Calculated properties

With PBEsol, we obtain for Hf2ZnGa5 [Cmmm] a wavenumber of the lowest-lying optical phonon at the Brillouin zone centre (negative if imaginary) of 12.85 cm⁻¹. Calculations on Lu2SbTe [P4/mmm] with LDA yield a wavenumber of the lowest-lying optical phonon at the Brillouin zone centre (negative if imaginary) of 35.92 cm⁻¹. With HSE06, we obtain for GaAl3As3Sb [P3m1] (+2.4% biaxial strain in the (0001) plane) a computed electronic band gap of 0.73 eV. With r2SCAN+SOC, we obtain for SrAuSb [P-6m2, No. 187] (+1.6% uniaxial strain along [11-20], other dimensions held) an electronic density of states near the Fermi level (within about 0.2 eV) of 0.083 states/eV per atom. Calculations on Ti2VMoC4 [R3m] with PBEsol yield a wavenumber of the lowest-lying optical phonon at the Brillouin zone centre (negative if imaginary) of 119.8 cm⁻¹. Calculations on Cd4HgSeTe4 [R3m] with PBEsol (remark: without LO-TO splitting) yield an ω_max(Γ) of 181 cm⁻¹. Calculations on La2IrNi2 [Immm] with PBEsol (remark: without LO-TO splitting) yield an ω_max(Γ) of 237 cm⁻¹. With r²SCAN, we obtain for MgZnI2 [P63/mmc, No. 194] (on the lattice of MgHgI2) a mean nearest-neighbor separation of 3.213 Å and a mean Zn-site bond distance (CN = 8) of 4.130 Å. Calculations on ReFe2Ni [P4/mmm, No. 123] (at 2.5 GPa) with PBEsol (remark: doubtful: it relaxed to a cell whose proportions differ from the given one's by over 8%) yield an electronic density of states near the Fermi level (within about 0.2 eV) of 0.996 states/eV per atom, a ⟨vF⟩ of 2.642 10⁵ m/s, a spin polarization near the Fermi level of 15.53 % and a max. atomic spin moment ms of 0.612 μ_B. With rev-vdW-DF2, we obtain for LuB6 [Pm-3m] (remark: without LO-TO splitting) an ω_max(Γ) of 1380 cm⁻¹. Calculations on Ni2Cu3 [R-3m] with r²SCAN yield a formation energy of 0.03 eV per atom. Calculations on InGaAlN3 [Pmm2, No. 25] with PBEsol yield an isotropic aggregate VP of 7.091 km s⁻¹, an isotropic aggregate VS of 3.894 km s⁻¹ and a Debye characteristic temperature from elastic data of 560.1 K. With LDA, we obtain for BaSr2SnO [P4/mmm] a volume per atom of 27.3 Å³ per atom. With PBEsol, we obtain for fergusonite lanthanum orthoniobate [C2/c, No. 15] (+2.4% biaxial strain in the (001) plane) an εs of 24.7. Experimentally, unstrained LaNbO4 (C2/c) has a static permittivity of 19.3 (microwave dielectric ceramic). Calculations on CsKLi2Se2 [P4mm, No. 99] with PBEsol yield a wavenumber of the lowest-lying optical phonon at the Brillouin zone centre (negative if imaginary) of 66.38 cm⁻¹, a mean high-frequency relative permittivity of 4.314, a static refractive index n(0) averaged over directions of 2.077 and a double refraction (ne − no) of -0.052. With optB88-vdW, we obtain for Lu2ZnIn [I4/mmm, No. 139] an electronic density of states near the Fermi level (within about 0.4 eV) of 0.637 states/eV per atom.